{"formula": "rock-salt NbC", "sg": "Fm-3m", "case": "(001) surface, 9.0 Å film", "xc": "r2SCAN meta-GGA", "density of states within about 0.2 eV of the Fermi level [states/eV per atom]": 0.376}
{"formula": "Zr2GaBi", "sg": "Amm2", "case": "(010) face, film 7.8 angstroms in thickness", "xc": "DFT (PBE)", "density of states within about 0.2 eV of the Fermi level [states/eV per atom]": 1.043}
{"formula": "1T-TiSSe", "case": "two-dimensional (2D) nanosheet, 4 monolayers", "xc": "r2SCAN meta-GGA", "density of states within about 0.2 eV of the Fermi level [states/eV per atom]": 0.161}
{"formula": "NiAs-type PtPb", "case": "(10-10) face, film 3.7 angstroms in thickness", "xc": "DFT (PBE)", "density of states within about 0.2 eV of the Fermi level [states/eV per atom]": 0.584}
{"formula": "TiSi", "sg": "Cmmm", "case": "(010) surface, 10.3 Å film", "xc": "DFT (PBE)", "density of states within about 0.2 eV of the Fermi level [states/eV per atom]": 0.726}
{"formula": "NbS2", "sg": "P63mc", "case": "two-dimensional (2D) nanosheet, 2 monolayers", "xc": "LDA (VWN)", "density of states within about 0.2 eV of the Fermi level [states/eV per atom]": 0.587}
{"formula": "SnMgTiTe4", "sg": "R3m", "case": "sheet, 2 layers", "xc": "r2SCAN meta-GGA", "density of states within about 0.2 eV of the Fermi level [states/eV per atom]": 0.450, "spin polarisation near the Fermi level [%]": 59.12, "largest spin moment on one atom [μB]": 0.588}
{"formula": "Ti5NbN6", "sg": "C2/m", "case": "(100) face, film 13.5 angstroms in thickness", "xc": "DFT (PBEsol)", "density of states within about 0.2 eV of the Fermi level [states/eV per atom]": 0.396}
{"formula": "MnFe2Co", "sg": "P4mm", "case": "(110) face, film 5.9 angstroms in thickness", "xc": "DFT (PBEsol)", "density of states within about 0.2 eV of the Fermi level [states/eV per atom]": 1.349, "spin polarisation near the Fermi level [%]": 8.19, "largest spin moment on one atom [μB]": 3.072}
{"formula": "B20 MnSi", "case": "(001) face, film 9.0 angstroms in thickness", "xc": "DFT (PBE)", "density of states within about 0.2 eV of the Fermi level [states/eV per atom]": 0.554, "spin polarisation near the Fermi level [%]": -35.10, "largest spin moment on one atom [μB]": 2.668}
{"formula": "RhPtAl2", "sg": "P4/mmm", "xc": "DFT (PBE)", "density of states within about 0.2 eV of the Fermi level [states/eV per atom]": 0.409, "mean Fermi velocity [10⁵ m/s]": 6.037}
{"formula": "Ag2Cu", "case": "thin film exposing the (0001) face, ≈13-Å-thick layer, film plane {111} in the underlying cubic frame, outermost Ag exchanged for Mg", "xc": "DFT-LDA", "density of states within about 0.2 eV of the Fermi level [states/eV per atom]": 0.370}
{"formula": "MoP", "sg": "P63/mmc", "case": "(11-20) face, film 8.0 angstroms in thickness", "xc": "DFT (PBEsol)", "density of states within about 0.2 eV of the Fermi level [states/eV per atom]": 0.783}
{"formula": "TiTa2NbO8", "sg": "Imm2", "case": "(010) face, film 10.3 angstroms in thickness", "xc": "DFT (PBEsol)", "density of states within about 0.2 eV of the Fermi level [states/eV per atom]": 0.471, "spin polarisation near the Fermi level [%]": 2.67}
{"formula": "In2GaTe4", "sg": "P3m1", "case": "two-dimensional (2D) nanosheet, layer number N = 1", "xc": "r2SCAN meta-GGA", "density of states within about 0.2 eV of the Fermi level [states/eV per atom]": 0.499}
{"formula": "4Hb-TaSe2", "sg": "P63/mmc", "case": "two-dimensional (2D) nanosheet, 2 monolayers", "xc": "rev-vdW-DF2", "density of states within about 0.2 eV of the Fermi level [states/eV per atom]": 0.692}
{"formula": "CdSnS2", "sg": "P4/mmm", "case": "(110) face, film 11.1 angstroms in thickness", "xc": "PBE+D3(BJ)", "density of states within about 0.2 eV of the Fermi level [states/eV per atom]": 0.144}
{"formula": "ullmannite-type PdSbTe", "case": "(001) face, film 13.3 angstroms in thickness", "xc": "DFT (PBE)", "density of states within about 0.2 eV of the Fermi level [states/eV per atom]": 0.447}
{"formula": "TaVS5", "sg": "Pmm2", "xc": "PBE+D3(BJ)", "density of states within about 0.2 eV of the Fermi level [states/eV per atom]": 0.269}
{"formula": "TaC", "sg": "P63/mmc", "case": "(11-20) face, film 3.7 angstroms in thickness", "xc": "DFT (PBEsol)", "density of states within about 0.2 eV of the Fermi level [states/eV per atom]": 0.602}
{"formula": "ZrN", "sg": "P63/mmc", "xc": "DFT-LDA", "density of states within about 0.2 eV of the Fermi level [states/eV per atom]": 0.257}
{"formula": "layered LiTiO2", "case": "(11-20) face, film 5.8 angstroms in thickness", "xc": "DFT (PBEsol)", "density of states within about 0.2 eV of the Fermi level [states/eV per atom]": 0.351}
{"formula": "Ge2SiC", "sg": "P3m1", "case": "(11-20) face, film 5.3 angstroms in thickness", "xc": "r2SCAN+rVV10", "density of states within about 0.2 eV of the Fermi level [states/eV per atom]": 0.555}
{"formula": "Ti2O", "case": "thin film exposing the (10-11) face, approximately 11 Å thick", "xc": "DFT (PBE)", "density of states within about 0.2 eV of the Fermi level [states/eV per atom]": 0.589}
{"formula": "Co3Ir", "sg": "P63/mmc", "xc": "r2SCAN+rVV10", "density of states within about 0.2 eV of the Fermi level [states/eV per atom]": 0.813, "spin polarisation near the Fermi level [%]": -52.64, "largest spin moment on one atom [μB]": 1.960}
{"formula": "RhCuAl2", "sg": "P4/mmm", "case": "(110) face, film 8.4 angstroms in thickness", "xc": "RPBE", "density of states within about 0.2 eV of the Fermi level [states/eV per atom]": 0.416}
{"formula": "Ag", "case": "thin film exposing the (11-20) face, t ≈ 7 Å, outermost Ag atoms replaced with Cu", "xc": "DFT (PBEsol)", "remark": "doubtful: the k-mesh, or the interpolation on it, may be too coarse", "density of states within about 0.2 eV of the Fermi level [states/eV per atom]": 0.297}
{"formula": "TiIrO4", "sg": "Cmmm", "case": "(100) face, film 9.6 angstroms in thickness", "xc": "DFT (PBE)", "density of states within about 0.2 eV of the Fermi level [states/eV per atom]": 0.619}
{"formula": "TiGeSi", "sg": "Imm2", "xc": "r2SCAN meta-GGA", "density of states within about 0.2 eV of the Fermi level [states/eV per atom]": 0.478, "mean Fermi velocity [10⁵ m/s]": 6.256}
{"formula": "Hf2Pd", "sg": "I4/mmm", "case": "(100) face, film 4.9 angstroms in thickness", "xc": "BLYP", "density of states within about 0.2 eV of the Fermi level [states/eV per atom]": 0.970}
{"formula": "Mo", "sg": "Im-3m", "case": "(001) surface, 15.8 Å film", "xc": "r2SCAN meta-GGA", "density of states within about 0.2 eV of the Fermi level [states/eV per atom]": 0.826}
{"formula": "MgAg3", "sg": "I4/mmm", "case": "(100) surface, 8.1 Å film", "xc": "revPBE+D3(BJ)", "density of states within about 0.2 eV of the Fermi level [states/eV per atom]": 0.315}